NaTl2GdF6 in I4/m was studied in r2SCAN + SOC, where its orbital moments (spins along c, Gd) equals 0.016 μB and its orbital moments (spins along [110], Gd) equals 0.016 μB.